Relaxed structures from a DFT study of these cases:
- an As vacancy with added H near the interface of Al2O3 on As-terminated GaAs(001)
- an As vacancy near the interface of Al2O3 on As-terminated GaAs(001)

They can include metastable forms and reference structures, such as a clean host or a free molecule. Learned potentials proposed many of the starting structures, and made any amorphous part.

A periodic cell (Al56As55Ga48H5O78, charge -1, net moment 1 μB), relaxed in r2SCAN:
242
Lattice="11.3358 0 0 0 11.3358 0 -0.0883 -0.3394 31.3893" pbc="T T T"
As 9.625 3.475 0.061
As 3.627 3.536 0.278
As 1.12 6.542 0.272
As 7.537 7.315 0.314
As 0.867 0.407 0.382
H 0.052 5.487 0.512
As 10.32 10.029 0.562
As 4.851 10.158 0.742
As 6.56 0.596 0.919
Ga 8.575 5.293 1.408
Ga 11.16 2.534 1.64
Ga 2.701 5.287 1.699
Ga 5.376 2.688 1.757
Ga 0.035 8.079 1.817
Ga 5.896 8.188 1.883
Ga 2.751 11.031 1.891
Ga 8.571 10.954 2.084
As 7.066 3.986 3.005
As 9.836 6.695 3.126
As 4.231 6.756 3.053
As 1.312 3.87 3.163
As 4.119 1.18 3.285
As 9.93 1.176 3.302
As 1.436 9.498 3.255
As 7.139 9.553 3.456
Ga 5.644 5.344 4.501
Ga 8.404 2.593 4.585
Ga 11.266 5.316 4.571
Ga 2.864 8.091 4.626
Ga -0.001 10.989 4.641
Ga 2.709 2.562 4.689
Ga 8.546 8.062 4.724
Ga 5.6 11.056 4.669
As 7.042 1.143 6.03
As 4.22 3.973 6
As 9.841 3.953 6.033
As 1.386 6.708 6.006
As 7.022 6.701 6.042
As 4.207 9.584 6.04
As 1.367 1.078 6.08
As 9.932 9.569 6.059
Ga 5.613 2.549 7.442
Ga 11.258 2.508 7.447
Ga 5.64 8.175 7.444
Ga 8.473 11.017 7.432
Ga 2.803 5.344 7.462
Ga 8.44 5.331 7.49
Ga 0.011 8.152 7.454
Ga 2.8 11.002 7.486
As 1.364 3.916 8.849
As 7.056 9.597 8.845
As 4.225 1.113 8.862
As 9.863 1.097 8.87
As 7.02 3.926 8.894
As 4.214 6.782 8.863
As 9.883 6.771 8.854
As 1.388 9.572 8.883
Ga 2.787 2.517 10.286
Ga 8.444 2.508 10.303
Ga 11.282 5.338 10.272
Ga 5.619 5.377 10.299
Ga 2.812 8.181 10.313
Ga 8.469 8.184 10.285
Ga 5.661 11.037 10.275
Ga 11.284 10.991 10.277
As 1.373 1.069 11.666
As 7.072 1.083 11.731
As 4.188 3.972 11.691
As 9.825 3.973 11.691
As 1.386 6.729 11.679
As 7.059 6.771 11.712
As 4.232 9.639 11.681
As 9.851 9.61 11.709
Ga 11.231 2.484 13.008
Ga 11.274 8.132 13.045
Ga 5.663 2.593 13.065
Ga 5.662 8.242 13.088
Ga 2.826 11.045 13.132
Ga 2.771 5.342 13.187
Ga 8.429 5.362 13.223
Ga 8.479 11.019 13.223
As 1.369 9.534 14.426
As 4.241 1.234 14.475
As 1.298 3.804 14.464
As 4.29 6.819 14.509
As 9.946 1.138 14.556
As 6.992 3.912 14.625
As 9.919 6.801 14.561
As 7.038 9.565 14.607
Ga 11.128 5.116 15.895
Ga 2.804 8.196 15.879
Ga 0.125 11.012 15.905
Ga 5.649 11.157 15.883
Ga 2.773 2.536 16.005
Ga 8.471 2.494 16.047
Ga 5.523 5.352 16.099
Ga 8.605 8.256 16.066
As 1.836 6.123 16.986
H 7.858 7.271 17.041
As 3.706 10.194 17.131
As 9.621 10.17 17.137
As 1.885 0.602 17.397
As 3.609 4.407 17.442
As 7.031 1.032 17.525
As 9.777 3.908 17.496
H 5.922 2.1 17.727
H 1.353 6.413 18.392
Al 8.309 5.493 18.73
Al 10.069 9.806 19.4
Al 4.283 10.179 19.478
O 9.658 6.153 19.704
Al 6.549 7.095 19.776
O 10.933 8.304 19.989
O 5.105 8.648 19.959
O 5.331 0.225 20.09
O 8.451 10.107 20.131
O 2.271 7.462 20.243
O 2.612 10.278 20.169
Al 7.291 0.088 20.271
O 2.737 1.954 20.265
O 8.145 4.347 20.251
Al 1.495 0.543 20.374
O 5.465 3.186 20.431
Al 1.23 9.044 20.397
O 0.09 10.628 20.414
O 5.123 6.174 20.535
O 8.258 1.578 20.552
Al 4.449 1.723 20.572
O 0.263 1.938 20.566
O 0.345 4.625 20.583
Al 3.995 7.513 20.699
Al 7.231 3.031 20.828
O 2.824 4.635 20.813
Al 1.553 5.891 20.773
Al 1.522 3.247 20.905
Al 9.865 4.757 20.865
O 7.759 7.732 20.922
Al 9.609 7.423 20.968
Al 4.567 4.621 21.151
Al 9.991 1.65 21.263
Al 7.899 9.233 21.899
O 9.712 3.247 22.059
O 7.222 10.91 22.121
O 9.792 6.029 22.177
O 9.644 8.909 22.192
O 1.103 9.044 22.175
O 1.763 0.589 22.272
O 4.404 1.637 22.349
O 3.796 7.696 22.443
Al 10.979 10.129 22.371
O 10.168 0.405 22.494
O 1.347 6.345 22.502
O 7.007 2.854 22.607
O 1.468 3.416 22.868
O 4.827 4.443 22.87
Al 3.384 0.353 23.021
Al 2.101 7.889 23.009
O 4.116 10.203 23.031
O 6.7 8.549 23.233
Al 4.952 8.781 23.289
Al 5.439 2.569 23.449
Al 8.581 3.035 23.4
Al 1.334 1.775 23.55
Al 1.313 5.028 23.681
Al 7.518 0.208 23.755
Al 9.55 5.902 23.887
O 8.645 1.53 24.239
O 11.239 10.339 24.186
O 6.016 0.903 24.38
O 8.504 4.479 24.364
Al 10.058 0.395 24.518
O 2.727 1.107 24.498
O 8.761 7.351 24.466
O -0.032 1.796 24.609
Al 4.6 5.011 24.592
O 11.112 5.335 24.648
O 2.761 5.559 24.588
O 8.675 10.399 24.564
O 2.063 8.438 24.679
Al 6.739 7.635 24.837
O 4.96 3.279 24.968
O 6.29 5.895 25.02
O 4.923 8.189 24.958
Al 9.121 8.861 25.325
Al 0.789 9.493 25.387
Al 7.511 4.857 25.829
Al 3.489 8.97 25.807
Al 5.615 0.333 26.008
O 4.253 10.562 25.976
Al 2.855 0.517 26.184
O 7.581 8.495 26.268
O 10.733 8.73 26.281
Al -0.011 1.97 26.38
Al 2.733 6.007 26.369
O 1.911 10.317 26.399
O 10.313 0.506 26.514
O 4.15 5.012 26.493
Al 10.831 5.091 26.469
O 9.001 5.588 26.612
Al 4.736 3.359 26.735
O 4.46 1.487 26.847
O 1.707 1.841 26.836
O 6.993 0.031 26.942
O 10.631 3.445 26.978
O 6.565 3.811 26.968
O 1.138 5.593 26.968
O 3.167 7.653 26.973
Al 7.722 8.385 27.993
Al 11.124 8.673 28.097
Al 10.335 0.306 28.281
O 3.774 3.133 28.431
Al 8.841 5.632 28.389
O 7.432 6.719 28.497
Al 1.714 2.334 28.581
O 9.416 8.589 28.62
Al 6.947 0.115 28.657
Al 4.446 1.376 28.749
Al 6.819 3.551 28.739
O 10.553 5.494 28.692
O 1.042 7.605 28.68
O 0.199 10.327 28.668
O 11.205 1.756 28.764
Al 2.962 7.689 28.762
O 8.49 3.998 28.884
Al 1.049 5.723 28.902
O 5.144 -0.259 29.004
O 6.242 1.91 28.998
O 8.809 -0.001 29.122
O 2.665 0.873 29.086
Al 10.549 3.524 29.085
O 2.913 5.882 29.084
O 1.074 3.88 29.155
O 7.117 9.516 29.23
O 4.846 7.774 29.294
O 5.671 4.844 29.401
O 2.941 9.409 29.383
Al 3.911 4.475 29.634
Al 1.75 10.728 29.566
Al 6.112 6.555 29.744
Al 4.755 9.529 29.745
Al 8.809 9.711 29.961
H 6.854 0.415 30.853

A periodic cell (Al56As55Ga48H5O78, charge +2), relaxed in r2SCAN:
242
Lattice="11.3358 0 0 0 11.3358 0 -0.0883 -0.3394 31.3893" pbc="T T T"
As 9.624 3.472 0.046
As 3.639 3.521 0.276
As 1.107 6.525 0.263
As 7.559 7.326 0.311
As 0.875 0.413 0.381
H 0.042 5.472 0.516
As 10.334 10.033 0.564
As 4.859 10.165 0.745
As 6.568 0.596 0.925
Ga 8.579 5.294 1.388
Ga 11.161 2.524 1.618
Ga 2.703 5.277 1.681
Ga 5.383 2.68 1.756
Ga 0.035 8.08 1.801
Ga 5.901 8.189 1.868
Ga 2.756 11.03 1.884
Ga 8.575 10.948 2.078
As 7.069 3.988 2.992
As 4.23 6.753 3.03
As 1.308 3.864 3.144
As 9.837 6.691 3.112
As 1.436 9.494 3.241
As 4.119 1.176 3.282
As 9.93 1.175 3.288
As 7.138 9.548 3.447
Ga 5.637 5.34 4.47
Ga 11.261 5.308 4.541
Ga 8.4 2.588 4.555
Ga 2.862 8.082 4.596
Ga -0.006 10.982 4.611
Ga 5.595 11.048 4.646
Ga 2.7 2.556 4.664
Ga 8.543 8.054 4.699
As 7.035 1.137 6.006
As 9.836 3.943 6.012
As 4.21 3.97 5.977
As 1.381 6.701 5.981
As 7.009 6.698 6.02
As 4.197 9.576 6.02
As 9.924 9.565 6.038
As 1.356 1.071 6.059
Ga 5.599 2.539 7.395
Ga 11.244 2.495 7.41
Ga 2.788 5.334 7.422
Ga 8.427 5.322 7.441
Ga 0.005 8.144 7.407
Ga 5.626 8.169 7.407
Ga 2.785 10.992 7.444
Ga 8.461 11.012 7.389
As 4.205 1.109 8.827
As 9.851 1.084 8.848
As 1.347 3.906 8.824
As 4.193 6.775 8.837
As 9.871 6.761 8.812
As 7.04 9.597 8.816
As 7.006 3.917 8.855
As 1.371 9.565 8.855
Ga 2.763 2.499 10.238
Ga 8.43 2.507 10.242
Ga 11.251 5.323 10.213
Ga 5.597 5.357 10.234
Ga 8.466 8.182 10.213
Ga 5.63 11.03 10.216
Ga 11.268 10.977 10.235
Ga 2.79 8.175 10.263
As 1.347 1.058 11.639
As 1.336 6.725 11.64
As 7.053 6.759 11.644
As 4.204 9.636 11.644
As 7.048 1.086 11.676
As 4.169 3.962 11.651
As 9.806 3.96 11.667
As 9.832 9.584 11.685
Ga 11.206 2.468 12.967
Ga 5.622 2.555 13.001
Ga 11.25 8.122 13.03
Ga 5.668 8.229 12.972
Ga 2.709 5.324 13.085
Ga 8.395 5.362 13.137
Ga 2.785 11.024 13.082
Ga 8.462 11.03 13.126
As 4.211 1.206 14.424
As 1.281 3.795 14.425
As 4.205 6.887 14.398
As 1.331 9.525 14.423
As 9.903 1.118 14.513
As 6.959 9.6 14.538
As 7.003 3.889 14.582
As 9.886 6.722 14.597
Ga 5.143 5.053 15.612
Ga 8.782 8.558 15.751
Ga 5.59 -0.161 15.88
Ga 2.728 2.474 15.926
Ga 11.203 5.09 15.926
Ga 2.789 8.239 15.893
Ga 0.101 11.033 15.873
Ga 8.411 2.394 16.025
As 1.889 6.126 16.988
As 3.673 10.226 17.162
As 9.567 10.243 17.204
As 1.843 0.624 17.376
As 3.657 4.378 17.378
As 6.967 1.04 17.517
As 9.981 3.605 17.462
H 5.879 2.134 17.677
H 1.48 6.374 18.419
H 7.458 6.374 18.512
Al 8.715 5.127 18.713
Al 10.017 9.759 19.477
Al 4.221 10.255 19.544
O 9.718 5.939 19.89
O 10.931 8.238 19.966
O 5.321 0.29 20.102
O 5.038 8.852 20.112
O 8.352 10.05 20.124
O 7.605 4.627 20.17
Al 6.952 6.34 20.158
O 2.522 10.348 20.157
Al 7.234 0.084 20.339
O 2.718 1.932 20.285
O 2.356 7.466 20.253
Al 1.447 0.546 20.449
Al 1.238 9.031 20.407
O 0.032 10.61 20.425
O 8.213 1.633 20.505
O 5.416 3.171 20.464
O 5.236 6.142 20.521
Al 4.418 1.727 20.638
O 0.251 1.976 20.605
O 0.523 4.641 20.621
Al 4.124 7.556 20.697
Al 7.168 3.063 20.845
O 2.928 4.609 20.829
Al 1.73 5.903 20.859
Al 1.605 3.224 20.983
O 7.891 7.551 20.957
Al 10.21 4.788 21.148
Al 9.725 7.4 21.084
Al 9.963 1.649 21.242
Al 4.619 4.611 21.232
Al 7.873 9.186 21.855
O 9.609 3.307 21.965
O 7.236 10.906 22.136
O 9.646 8.935 22.151
O 1.088 9.023 22.175
O 1.734 0.611 22.317
O 9.973 6.069 22.336
O 4.377 1.651 22.404
O 3.847 7.644 22.446
Al 10.976 10.16 22.407
O 10.138 0.427 22.471
O 7.001 2.87 22.613
O 1.432 6.343 22.555
O 1.484 3.441 22.914
O 4.895 4.489 22.922
Al 2.159 7.922 23.027
O 4.07 10.183 22.982
Al 3.365 0.346 23.072
O 6.71 8.518 23.167
Al 4.967 8.793 23.262
Al 8.561 3.059 23.425
Al 5.453 2.534 23.514
Al 1.338 1.796 23.625
Al 7.547 0.202 23.774
Al 1.376 5.06 23.786
Al 9.611 5.936 24.055
O 8.657 1.548 24.232
O 11.26 10.382 24.197
O 6.038 0.902 24.389
O 8.53 4.504 24.367
O 2.729 1.114 24.535
O 8.781 7.41 24.462
Al 10.066 0.419 24.606
O -0.046 1.836 24.65
O 2.831 5.579 24.649
O 8.701 10.416 24.585
Al 4.656 5.035 24.652
O 11.176 5.359 24.743
O 2.1 8.489 24.682
Al 6.762 7.661 24.839
O 4.968 8.236 24.943
O 4.974 3.285 25
O 6.331 5.919 25.033
Al 9.137 8.889 25.377
Al 0.814 9.527 25.408
Al 3.526 8.988 25.821
Al 7.533 4.873 25.862
Al 5.636 0.346 26.038
O 4.27 10.587 25.966
Al 2.874 0.541 26.234
O 7.587 8.522 26.275
O 10.758 8.75 26.29
Al 0.001 1.991 26.449
Al 2.81 6.012 26.444
O 1.926 10.348 26.43
O 10.321 0.511 26.526
O 4.239 5.036 26.539
Al 10.89 5.128 26.594
O 9.022 5.631 26.588
O 1.734 1.885 26.844
Al 4.772 3.365 26.777
O 7.028 0.048 26.95
O 4.486 1.499 26.873
O 10.621 3.466 27.013
O 6.607 3.808 26.982
O 1.227 5.573 27.015
O 3.219 7.677 26.987
Al 7.721 8.407 28.004
Al 11.145 8.675 28.121
Al 10.352 0.299 28.302
Al 8.861 5.681 28.377
O 3.782 3.149 28.45
O 7.436 6.736 28.483
Al 1.76 2.369 28.598
O 10.591 5.556 28.599
O 9.425 8.598 28.618
Al 6.973 0.136 28.67
O 11.231 1.759 28.73
O 1.081 7.621 28.69
O 0.217 10.33 28.681
Al 4.47 1.393 28.784
Al 6.863 3.569 28.764
Al 2.997 7.714 28.782
O 8.53 4.046 28.882
Al 1.091 5.741 28.946
O 5.171 -0.24 29.008
O 6.269 1.931 29.01
O 8.826 0.006 29.137
O 2.686 0.885 29.083
Al 10.552 3.518 29.077
O 2.956 5.899 29.105
O 1.068 3.894 29.18
O 7.125 9.531 29.245
O 4.874 7.792 29.302
O 5.704 4.851 29.415
O 2.974 9.432 29.391
Al 1.774 10.739 29.569
Al 3.947 4.489 29.66
Al 6.132 6.569 29.747
Al 4.791 9.547 29.752
Al 8.818 9.714 29.975
H 6.857 0.429 30.859

A periodic cell (Al56As55Ga48H5O78), relaxed in r2SCAN:
242
Lattice="11.3358 0 0 0 11.3358 0 -0.0883 -0.3394 31.3893" pbc="T T T"
As 9.62 3.464 0.064
As 3.619 3.515 0.29
As 1.111 6.525 0.278
As 7.539 7.314 0.318
As 0.868 0.412 0.386
H 0.047 5.473 0.543
As 10.329 10.032 0.571
As 4.857 10.161 0.749
As 6.567 0.596 0.918
Ga 8.581 5.292 1.401
Ga 11.166 2.535 1.637
Ga 2.706 5.284 1.697
Ga 5.383 2.685 1.753
Ga 0.042 8.081 1.813
Ga 5.903 8.192 1.886
Ga 2.758 11.035 1.886
Ga 8.579 10.957 2.085
As 7.072 3.99 2.994
As 4.238 6.758 3.044
As 9.843 6.697 3.116
As 1.317 3.872 3.16
As 1.447 9.5 3.244
As 4.127 1.182 3.28
As 9.939 1.179 3.299
As 7.149 9.557 3.454
Ga 5.654 5.349 4.486
Ga 8.413 2.601 4.567
Ga 11.273 5.323 4.556
Ga 2.876 8.097 4.61
Ga 0.013 10.99 4.625
Ga 2.72 2.566 4.676
Ga 8.561 8.064 4.709
Ga 5.609 11.063 4.655
As 7.052 1.152 6.011
As 4.231 3.979 5.982
As 9.849 3.961 6.017
As 1.397 6.716 5.986
As 7.033 6.709 6.026
As 4.217 9.591 6.024
As 9.952 9.567 6.043
As 1.378 1.081 6.065
Ga 11.269 2.516 7.416
Ga 5.626 2.56 7.417
Ga 2.813 5.354 7.43
Ga 0.034 8.156 7.438
Ga 5.656 8.188 7.415
Ga 8.493 11.025 7.388
Ga 8.452 5.342 7.466
Ga 2.812 11.009 7.464
As 4.235 1.128 8.837
As 9.878 1.099 8.834
As 1.373 3.929 8.816
As 4.225 6.794 8.827
As 9.901 6.774 8.836
As 7.08 9.616 8.806
As 7.033 3.937 8.871
As 1.408 9.581 8.871
Ga 2.788 2.533 10.244
Ga 11.29 5.331 10.247
Ga 8.498 8.213 10.24
Ga 11.296 11.006 10.243
Ga 5.691 11.059 10.223
Ga 8.465 2.512 10.252
Ga 5.626 5.394 10.253
Ga 2.849 8.193 10.285
As 1.383 1.089 11.632
As 4.193 3.99 11.648
As 1.387 6.752 11.636
As 7.083 6.79 11.649
As 4.298 9.65 11.636
As 7.095 1.104 11.695
As 9.85 3.934 11.67
As 9.867 9.632 11.685
Ga 11.245 2.456 13.028
Ga 5.663 2.595 13.001
Ga 11.296 8.162 13.021
Ga 5.764 8.29 13.048
Ga 2.876 11.067 13.031
Ga 2.74 5.347 13.11
Ga 8.459 5.385 13.114
Ga 8.495 11.041 13.189
As 1.415 9.619 14.325
As 4.247 1.251 14.417
As 4.242 6.933 14.392
As 1.291 3.829 14.453
As 9.905 6.79 14.475
As 9.915 1.135 14.599
As 7.03 3.933 14.553
As 7.095 9.621 14.625
Ga 5.19 5.117 15.625
Ga 5.646 -0.132 15.849
Ga 2.762 2.523 15.946
Ga 11.11 5.164 15.865
Ga 2.764 8.283 15.854
Ga 0.141 11.023 15.873
Ga 8.655 8.243 16.029
Ga 8.469 2.535 16.07
As 1.84 6.197 16.922
H 7.8 7.316 16.968
As 10.597 9.2 17.111
As 3.728 10.239 17.123
As 1.902 0.642 17.37
As 3.647 4.462 17.356
As 7.036 1.063 17.48
As 9.773 3.968 17.491
H 5.983 2.151 17.713
H 1.463 6.489 18.353
Al 8.298 5.511 18.782
Al 10.138 9.796 19.349
Al 4.306 10.186 19.487
O 9.63 6.18 19.747
Al 6.52 7.148 19.808
O 8.543 10.211 19.899
O 5.098 8.634 19.958
O 5.376 0.225 20.094
O 10.94 8.3 20.111
O 2.64 10.287 20.178
Al 7.344 0.044 20.315
O 2.745 1.959 20.273
O 8.14 4.343 20.263
O 2.265 7.462 20.263
Al 1.509 0.55 20.408
O 5.456 3.192 20.441
Al 1.242 9.054 20.421
O 0.13 10.631 20.39
O 8.241 1.576 20.581
Al 4.46 1.713 20.588
O 0.265 1.943 20.578
O 0.328 4.636 20.602
O 5.118 6.183 20.572
Al 3.982 7.518 20.733
Al 7.22 3.029 20.846
O 2.813 4.645 20.803
Al 1.533 5.902 20.805
Al 1.514 3.254 20.926
Al 9.851 4.774 20.905
Al 9.596 7.454 21.007
O 7.734 7.805 20.95
Al 4.555 4.624 21.174
Al 9.989 1.65 21.274
O 9.704 3.249 22.074
Al 7.859 9.128 22.132
O 7.279 10.832 22.124
O 9.753 6.042 22.213
O 9.617 8.918 22.244
O 1.116 9.069 22.204
O 1.77 0.594 22.286
O 4.408 1.626 22.359
Al 10.969 10.123 22.391
O 10.177 0.401 22.495
O 1.322 6.345 22.53
O 3.769 7.69 22.478
O 6.997 2.852 22.624
O 1.463 3.417 22.882
O 4.806 4.435 22.891
Al 3.387 0.345 23.04
Al 2.071 7.884 23.046
O 4.146 10.206 23.023
O 6.646 8.501 23.334
Al 8.574 3.031 23.417
Al 4.898 8.758 23.363
Al 5.429 2.566 23.466
Al 1.333 1.774 23.571
Al 1.292 5.025 23.712
Al 7.52 0.202 23.764
Al 9.527 5.899 23.927
O 8.645 1.515 24.24
O 11.229 10.337 24.207
O 6.015 0.886 24.38
O 8.482 4.469 24.386
Al 10.058 0.388 24.542
O 2.725 1.098 24.512
O 8.742 7.351 24.501
O -0.036 1.792 24.627
Al 4.573 4.994 24.621
O 2.742 5.554 24.611
O 8.654 10.374 24.57
O 11.091 5.328 24.675
O 2.034 8.43 24.712
Al 6.676 7.613 24.941
O 4.945 3.262 24.986
O 4.869 8.166 25.026
O 6.263 5.874 25.064
Al 9.094 8.85 25.373
Al 0.763 9.49 25.419
Al 7.493 4.833 25.859
Al 3.438 8.977 25.87
Al 5.609 0.324 26.017
O 4.245 10.557 25.976
Al 2.852 0.513 26.201
O 7.553 8.487 26.317
O 10.709 8.729 26.314
Al -0.02 1.959 26.405
Al 2.716 5.998 26.399
O 1.914 10.299 26.421
O 10.304 0.487 26.518
O 4.128 4.994 26.513
Al 10.813 5.084 26.502
O 8.978 5.575 26.632
O 1.703 1.833 26.843
Al 4.72 3.343 26.756
O 6.989 0.025 26.95
O 4.453 1.474 26.86
O 10.61 3.432 26.993
O 6.545 3.787 26.99
O 1.122 5.581 26.991
O 3.137 7.642 27.012
Al 7.705 8.365 28.042
Al 11.105 8.653 28.134
Al 10.324 0.286 28.289
O 3.752 3.115 28.447
Al 8.822 5.615 28.411
O 7.41 6.696 28.517
Al 1.718 2.326 28.59
Al 6.936 0.1 28.666
O 10.537 5.479 28.695
O 1.024 7.588 28.714
O 9.399 8.571 28.654
O 0.189 10.311 28.68
Al 4.436 1.356 28.765
O 11.199 1.738 28.754
Al 6.804 3.532 28.762
Al 2.944 7.671 28.8
O 8.473 3.98 28.899
Al 1.033 5.706 28.927
O 5.132 -0.28 29.001
O 6.226 1.891 29.016
O 8.798 -0.016 29.13
O 2.656 0.856 29.091
Al 10.538 3.502 29.09
O 2.899 5.863 29.105
O 1.059 3.863 29.168
O 4.832 7.756 29.319
O 7.1 9.508 29.26
O 5.655 4.824 29.423
O 2.932 9.395 29.405
Al 1.741 10.715 29.577
Al 3.894 4.456 29.651
Al 6.094 6.534 29.768
Al 4.75 9.515 29.758
Al 8.795 9.705 29.991
H 6.856 0.416 30.851

A periodic cell (Al56As55Ga48H5O78, charge -1, net moment 1 μB), relaxed in r2SCAN:
242
Lattice="11.3358 0 0 0 11.3358 0 -0.0883 -0.3394 31.3893" pbc="T T T"
As 9.633 3.473 0.061
As 3.643 3.534 0.273
As 1.139 6.542 0.27
As 7.546 7.308 0.3
As 0.876 0.397 0.379
H 0.073 5.486 0.513
As 10.327 10.018 0.551
As 4.863 10.146 0.742
As 6.574 0.586 0.917
Ga 8.593 5.29 1.402
Ga 11.179 2.523 1.625
Ga 5.396 2.683 1.748
Ga 2.72 5.282 1.696
Ga 0.053 8.078 1.811
Ga 5.917 8.181 1.88
Ga 2.769 11.024 1.884
Ga 8.591 10.945 2.079
As 7.093 3.976 3
As 4.259 6.744 3.051
As 9.863 6.687 3.12
As 1.336 3.858 3.156
As 1.463 9.489 3.25
As 4.145 1.172 3.279
As 9.958 1.165 3.294
As 7.167 9.541 3.453
Ga 5.677 5.333 4.497
Ga 8.438 2.583 4.577
Ga 11.297 5.306 4.562
Ga 2.897 8.083 4.619
Ga 0.032 10.981 4.633
Ga 2.742 2.555 4.682
Ga 8.58 8.052 4.718
Ga 5.632 11.048 4.662
As 7.082 1.128 6.023
As 9.882 3.937 6.028
As 4.26 3.957 5.996
As 1.427 6.693 5.999
As 7.064 6.684 6.037
As 4.247 9.57 6.035
As 1.408 1.064 6.074
As 9.973 9.556 6.053
Ga 5.659 2.535 7.436
Ga 11.305 2.495 7.44
Ga 0.058 8.14 7.445
Ga 5.689 8.163 7.434
Ga 8.518 11.004 7.424
Ga 2.85 5.332 7.454
Ga 8.487 5.316 7.485
Ga 2.845 10.991 7.48
As 1.419 3.898 8.842
As 9.936 6.755 8.846
As 7.108 9.58 8.839
As 4.278 1.096 8.858
As 9.918 1.077 8.864
As 7.076 3.902 8.891
As 4.273 6.763 8.854
As 1.442 9.554 8.878
Ga 2.847 2.503 10.281
Ga 8.505 2.485 10.3
Ga 0.007 5.327 10.259
Ga 5.681 5.357 10.291
Ga 2.882 8.169 10.3
Ga 8.527 8.169 10.276
Ga 0.005 10.974 10.271
Ga 5.718 11.021 10.271
As 1.437 1.049 11.657
As 7.14 1.052 11.732
As 4.26 3.95 11.688
As 9.891 3.957 11.679
As 1.467 6.708 11.66
As 7.125 6.753 11.706
As 4.301 9.617 11.682
As 9.912 9.586 11.708
Ga -0.036 2.47 12.992
Ga 0.034 8.12 13.017
Ga 5.74 2.569 13.062
Ga 5.727 8.21 13.09
Ga 2.892 11.027 13.124
Ga 2.858 5.336 13.177
Ga 8.491 5.336 13.208
Ga 8.541 10.986 13.233
As 1.4 3.776 14.432
As 1.434 9.52 14.425
As 10.006 1.133 14.539
As 4.329 1.195 14.461
As 10.046 6.743 14.529
As 4.366 6.802 14.524
As 7.059 3.908 14.622
As 7.1 9.513 14.642
Ga 11.276 5.069 15.896
Ga 2.886 8.203 15.886
Ga 0.212 11.042 15.88
Ga 5.707 11.129 15.914
Ga 2.88 2.525 15.973
Ga 8.533 2.488 16.033
Ga 8.857 8.313 15.986
Ga 5.644 5.372 16.142
As 1.954 6.104 16.989
As 9.688 10.24 17.136
H 8.367 7.22 17.151
As 3.748 10.198 17.167
As 1.947 0.64 17.361
As 3.716 4.38 17.434
As 7.073 1.056 17.513
As 9.886 3.876 17.497
H 5.973 2.133 17.682
Al 8.532 5.808 18.173
H 1.466 6.378 18.396
Al 10.016 9.824 19.421
Al 4.194 10.271 19.559
O 9.58 6.125 19.661
O 10.925 8.303 19.94
O 5.275 0.336 20.059
Al 7.003 6.221 20.097
O 8.354 10.113 20.077
O 2.491 10.398 20.154
Al 7.217 0.137 20.256
O 2.652 2.001 20.297
O 2.3 7.497 20.253
O 4.957 8.91 20.272
Al 1.407 0.589 20.417
Al 1.217 9.069 20.389
O -0.001 10.657 20.433
O 8.168 1.679 20.528
O 5.391 3.211 20.478
Al 4.365 1.769 20.601
O 0.184 1.979 20.564
O 0.289 4.684 20.594
O 5.205 6.126 20.552
Al 4.089 7.516 20.691
O 2.777 4.673 20.811
O 7.802 4.684 20.808
Al 1.527 5.944 20.785
Al 7.13 3.103 20.948
Al 1.445 3.298 20.915
Al 9.773 4.808 20.894
O 7.798 7.606 20.915
Al 9.634 7.443 20.957
Al 4.499 4.635 21.199
Al 9.915 1.679 21.257
Al 7.812 9.197 21.782
O 9.621 3.277 22.033
O 9.589 8.956 22.113
O 7.177 10.917 22.084
O 9.853 6.086 22.174
O 1.059 9.066 22.161
O 1.669 0.613 22.298
O 4.329 1.594 22.372
Al 10.921 10.166 22.354
O 10.085 0.438 22.488
O 1.327 6.383 22.513
O 3.791 7.605 22.453
O 6.932 2.762 22.69
O 1.413 3.447 22.871
O 4.765 4.422 22.898
Al 3.286 0.324 23.037
Al 2.104 7.93 22.984
O 3.93 10.132 23.108
O 6.666 8.546 23.163
Al 4.918 8.774 23.208
Al 8.523 3.039 23.421
Al 5.368 2.484 23.505
Al 1.29 1.815 23.576
Al 7.485 0.204 23.727
Al 1.286 5.065 23.683
Al 9.533 5.924 23.871
O 11.185 10.353 24.168
O 8.597 1.537 24.267
O 5.96 0.837 24.39
O 8.479 4.504 24.35
O 8.727 7.368 24.433
Al 10.009 0.407 24.537
O 2.679 1.123 24.51
O 11.252 1.817 24.622
Al 4.569 4.998 24.604
O 11.082 5.353 24.648
O 2.731 5.548 24.607
O 8.634 10.408 24.56
O 2.033 8.453 24.67
Al 6.712 7.644 24.788
O 4.925 8.211 24.91
O 4.917 3.258 24.99
O 6.26 5.901 25.007
Al 9.088 8.871 25.308
Al 0.754 9.512 25.366
Al 7.486 4.88 25.824
Al 3.492 8.944 25.753
Al 5.573 0.293 26.029
O 4.191 10.546 26.018
Al 2.805 0.52 26.198
O 7.551 8.492 26.245
O 10.701 8.736 26.262
Al -0.047 1.98 26.396
Al 2.711 5.998 26.379
O 1.814 10.37 26.403
O 10.27 0.518 26.523
O 4.134 5.01 26.505
Al 10.805 5.101 26.459
O 8.982 5.603 26.61
Al 4.714 3.353 26.75
O 1.677 1.872 26.836
O 4.436 1.475 26.859
O 6.958 0.002 26.958
O 10.598 3.461 26.99
O 6.55 3.82 26.963
O 1.109 5.596 26.97
O 3.156 7.655 26.95
Al 7.695 8.395 27.97
Al 11.102 8.682 28.075
Al 10.308 0.309 28.288
O 3.757 3.136 28.436
Al 8.823 5.647 28.388
O 7.409 6.728 28.484
Al 1.69 2.344 28.581
O 9.393 8.591 28.601
Al 6.927 0.117 28.669
Al 6.805 3.559 28.732
O 10.53 5.509 28.708
O 1.025 7.616 28.664
Al 2.945 7.698 28.741
O 0.167 10.329 28.676
Al 4.426 1.378 28.754
O 11.179 1.763 28.76
O 8.472 4.013 28.89
Al 1.027 5.733 28.895
O 5.128 -0.249 29.033
O 6.227 1.918 28.993
O 8.785 -0.005 29.134
O 2.639 0.878 29.078
Al 10.526 3.538 29.077
O 2.894 5.888 29.064
O 1.053 3.889 29.157
O 7.093 9.508 29.229
O 4.828 7.774 29.29
O 5.656 4.852 29.396
O 2.93 9.413 29.375
Al 1.732 10.727 29.548
Al 3.896 4.486 29.625
Al 6.1 6.562 29.734
Al 4.743 9.527 29.743
Al 8.789 9.696 29.956
H 6.871 0.406 30.852
